Computed values

a (110) superlattice of perovskite SrTiO3 and BaTiO3, 3 and 1 cation planes in turn, stress-free
functional: LDA
remark: not checked against measurements
energy relative to 0.75 perovskite SrTiO3 + 0.25 perovskite BaTiO3: 20.0 meV per formula unit